Within MS2, monoclinic titanium platinum germanide (Ti3PtGe4) in Pm, no. 6 (remark: doubtful: it includes the strain energy of another functional's geometry) is found to have a formation energy of -0.5 eV per atom.